First-principles data

Task: estimate the r²SCAN+rVV10 result for the reaction O-SiHCl2* + NH2 → O-SiCl2* + NH3 (hydrogen abstraction by a radical; following O-H* + SiHCl3 → O-SiHCl2* + HCl; the grafted Si is bonded to one O of the surface) on α-cristobalite SiO2(101) with 4.9 single silanols per nm² (1.63 nm² cell).
Answer: TS bond length of the new N-H bond 1.58 angstrom, saddle-point distance R(Si···H) of the bond broken in the reaction 1.55 angstrom and lower bound on the magnitude of the unstable-mode frequency at the transition state 367 cm^-1

Q: What does r²SCAN+rVV10//rev-vdW-DF2 give for SiO adsorbed on Si-terminated PtSi(011) (axes b < a < c) (remark: the same calculation in rev-vdW-DF2 missed its lab check on binding energies)?
A: The free energy of adsorption with harmonic vibrational contributions at 200 °C and 10 Pa is -1.75 eV, the free energy of adsorption with harmonic vibrational contributions at 300 °C and 10 Pa is -1.50 eV and the free energy of adsorption with harmonic vibrational contributions at 400 °C and 10 Pa is -1.25 eV.

Q: What does DD-r²SCAN give for V_{O} in hexagonal lanthanum oxide in P-3m1, trigonal (O sublattice position coordinated by 6 La atoms, mean separation 2.73 Å, total spin magnetization 1 μB (charge state +1), 0 μB (charge state 0)) (remark: such values missed their lab check)?
A: The free-to-bound emission linewidth at 0 K (electron capture in charge state +1) is 0.40 eV.

Task: estimate the HISS result for V_O near an interface of HfO2/SiO2/Si(001) (0.1 Å into the amorphous SiO2 from interface 2, the first interface of SiO2 with HfO2, at a site bonded to 2 Hf + 1 Si, Fermi level at the VBM of Si, against O2 molecules) (remark: one site in one model; not converged with the cell's size; not checked against measurements).
Answer: ΔHf (q = +2) 4.97 eV

Q: What does r²SCAN give for sulfur at the Σ9 (114)[1-10] symmetric tilt grain boundary in fcc copper (most stable solute configuration, Γ = 1/1.08 atoms/nm²)?
A: The shortest S-Cu distance from the solute is 2.39 angstrom, the net atomic charge of the S solute (Bader) is -0.76 e and the Voronoi polyhedral volume of the S solute atom is 11.8 Å^3.

Q: What does ωB97M(2) with measured sublimation enthalpies and rev-vdW-DF2's formation energy of the solid give for the reaction MoH2Cp2(g) + 5 SiH2Cl2(g) → MoSi2(s) + 3 SiCl2(g) + 5 C2H2(g) + 4 H2(g) + 4 HCl(g) (remark: the same calculation in ωB97M-V missed its lab check)?
A: The reaction enthalpy at 298 K is 15.55 eV.

Task: estimate the RPBE ΔSCF on r²SCAN+rVV10 geometries result for a Br atom (bonded to Ti, and to Ru of the surface; one of 2 alike) of intact adsorbed TiBr4 on pristine ruthenium (0001) substrate (0.99 nm⁻² coverage) (remark: not checked against measurements; partly dissociated, with a bond stretched by over 18%).
Answer: chemical shift of the bromine 3d5/2 binding energy relative to bromine bonded to titanium in TiBr4 vapour, corrected by adding the work function of the adsorbate-free surface -1.95 eV

Q: What does r²SCAN give for an O atom (neighbours Ga at 1.94 Å (which has 4 O), In at 2.25 Å (4 O), In at 2.27 Å (4 O), In at 2.27 Å (6 O); 2.82 Å from the defect) at an O vacancy (charge +1; the missing O was bonded to 2 In and 1 Zn; nearest metals In at 1.9 Å, In at 2.2 Å, Zn at 2.5 Å, Ga at 3.4 Å and Ga at 3.6 Å) in amorphous InGaZnO4 (remark: not checked against measurements; a learned potential made the glass; this form is never the stable one in HSE06)?
A: The oxygen-17 isotropic hyperfine coupling (HFC) is -128 MHz, the ¹⁷O HFC tensor principal value of least magnitude is -104 MHz, the oxygen-17 principal hyperfine parameter A of intermediate magnitude is -105 MHz and the principal ¹⁷O HFCC (largest in magnitude) is -175 MHz.

Task: estimate the rev-vdW-DF2//r²SCAN+rVV10 result for the reaction Mo(CO)6 → Mo(CO)5* + CO* at a full inhibitor layer of trimethylamine (bound by NMe3 → C3H8N* + ½ H2; 3.4 per nm²) on bare W(110) (1.48 nm² cell) (remark: not checked against measurements; other bonds change too; the inhibitors move aside, over an unknown barrier).
Answer: energy of the adsorbed products relative to the separated reactants -3.66 eV

Task: estimate the ωB97M-V//ωB97X-D3(BJ) result for the gas-phase dissociation PH2Me⁺ → PH2 + CH3⁺ (remark: not checked against measurements).
Answer: E_diss at 0 K 3.84 eV

Q: What does r²SCAN give for molybdenum phosphide (MoP) in P-6m2, hexagonal (WC-type, uniaxial tension along [10-10], other stress components relaxed)?
A: The minimum phonon frequency over q-points commensurate with a small supercell at a tensile strain of 17.5% (excluding acoustic modes at Γ, imaginary given as negative) is 2.52 THz.

Q: What does r²SCAN+rVV10 give for wurtzite AlN with Zn on 4.17% of the cation sites and Ti on 4.17% of the cation sites (stress-free, one quasi-random Al44Zn2Ti2N48 cell)?
A: The cell volume divided by the number of cation sites is 21.00 Å^3, the ratio of the c to the a lattice parameter is 1.598 and the average internal cell parameter u, in units of c is 0.3821.

Task: estimate the rev-vdW-DF2 on r²SCAN+rVV10 geometries result for one Kr atom in Si32P4O74 supercell representing PSG with Si/P = 8 (lowest-energy interstitial site of one cell, centre 3.29 Å from the nearest pristine host atom, shortest contact with the host Kr···O 3.32 Å) (remark: not checked against measurements; the glass is a bond-switching model).
Answer: E(host + dissolved gas) − E(host) − E(free gas) -0.30 eV

Task: estimate the r²SCAN+rVV10//rev-vdW-DF2 result for conversion of the ring species cyclo[C(CH3)CH2CH2CHCHCH]* to cyclo[C(CH3)CH2CHCHCHCH]* with release of H* onto Mo(110) (remark: not checked against measurements).
Answer: reaction energy at infinite separation of the adsorbed species -0.63 eV

Task: estimate the r²SCAN+rVV10 result for the reaction Ge-H* + SiH4 → Ge-SiH3* + H2 on Si0.5Ge0.5(100)-2×1 surface with one hydrogen atom bonded to each end of every dimer (1.22 nm² supercell) (remark: not checked against measurements; one random arrangement of the alloy).
Answer: energy of the adsorbed products relative to the separated reactants -0.31 eV, reaction energy from the separated reactants to the separated products -0.29 eV and desorption energy E_des of the gas-phase product 0.02 eV

Task: estimate the scalar-relativistic r²SCAN result for a pair of neutral Kr and Ag atoms in vacuum (unrestricted formalism, lowest electronic state obtained).
Answer: expectation value of the S² operator with the atoms 0.3 Å apart 0.75, expectation value of the S² operator with the atoms 0.35 Å apart 0.75, expectation value of the S² operator with the atoms 0.4 Å apart 1.76, expectation value of the S² operator with the atoms 0.45 Å apart 3.75, expectation value of the S² operator with the atoms 0.5 Å apart 3.76 and expectation value of the S² operator with the atoms 0.6 Å apart 0.76

Task: estimate the B2GP-PLYP-D3(BJ)//ωB97X-D3(BJ) result for the gas-phase ion-pair formation e⁻ + CF3CF2CHF2 → n-C3F7⁺ + H⁻ + e⁻ (parent molecule: 1,1,1,2,2,3,3-heptafluoropropane) (remark: not checked against measurements).
Answer: Eth (thermochemical, 0 K) 12.93 eV

Q: What does RPBE//rev-vdW-DF2 give for *CH3C(CH2)NCCH3 → *CH3C(CH)NCCH3 + *H on CoSi2(111) (Si-terminated) (remark: not checked against measurements)?
A: The reaction energy at infinite separation of the adsorbed species is 0.15 eV.

Q: What does B2GP-PLYP-D3(BJ)//ωB97X-D3(BJ) give for the gas-phase electron-impact dissociative ionization e + SeBr(NH2) → SeBr⁺ + NH2 + 2e (remark: not checked against measurements)?
A: The Eth (thermochemical, 0 K) is 11.52 eV.

Task: estimate the ωB97X-D3(BJ) result for gaseous CFI2⁺ (singlet, cation of: fluorodiiodomethyl radical).
Answer: ω_harm (mode 1 of 6, numbered by increasing wavenumber) 139 cm^-1, ω_harm (mode 2 of 6, numbered by increasing wavenumber) 320 cm^-1, ω_harm (mode 3 of 6, numbered by increasing wavenumber) 401 cm^-1, ω_harm (mode 4 of 6, numbered by increasing wavenumber) 456 cm^-1, ω_harm (mode 5 of 6, numbered by increasing wavenumber) 919 cm^-1 and ω_harm (mode 6 of 6, numbered by increasing wavenumber) 1329 cm^-1

Task: estimate the HSE06-D3(BJ)//r²SCAN+rVV10 result for the etch step (*Br)2(*O)3AlBr → the surface without it + AlBr3(g) (AlBr3 leaving; once the site has reacted with 3 HBr) on clean α-Al2O3(0001) surface (1.37 nm² surface cell) (remark: not checked against measurements; the products lie above the transition state; the saddle covers only part of the step).
Answer: Ea 2.41 eV

Task: estimate the r²SCAN result for a Cl_{i}-Bi_{Si} pair in c-silicon (charge 0, C1 but nearly Cs symmetry, atom: the defect's Cl, with 1 Si and 1 Bi as neighbours) (remark: may depend on the cell's size and k-points).
Answer: single-atom spring constant k_max along the stiffest direction with all other atoms clamped 19.0 eV/Å², self-force constant along the middle principal axis with the rest of the lattice frozen 3.44 eV/Å² and smallest eigenvalue of the on-site force-constant matrix with all other atoms held fixed 0.61 eV/Å²

Task: estimate the HSE06-D3(BJ)//r²SCAN+rVV10 result for a neutral N atom on C's site in 4H-SiC (11-20) surface with all dangling bonds capped by H (1.07 nm² surface cell) (remark: r2SCAN+rVV10 missed its lab check; includes a rearrangement of the surface; its electronic state is in doubt; may include the trapping of the dopant's carrier).
Answer: segregation energy from the fifth atomic layer to the second atomic layer (negative if favourable) 0.13 eV

Q: What does r²SCAN give for polar Pca2₁ ZrO2 containing Yb on 12.5% of cation sites together with compensating O-site vacancies on 3.12% of O sites (σ = 0, single SQS configuration, Zr28Yb4O62) (remark: not checked against measurements)?
A: The lattice parameter a is 5.272 angstrom, the unit-cell edge b is 5.112 angstrom and the c-axis length is 5.139 angstrom.